Calculated properties

[PBEsol] AuAl2 [Fm-3m], C at a vacancy of Au near Au on Al's site (remark: not checked against measurements): formation energy referenced to C substituting for Al = -1.75 eV